Simulation summary

## monoclinic Bi₄As₃Se [Pm, #6]
r2SCAN+rVV10 results
net spin moment: 0.00 μB per atom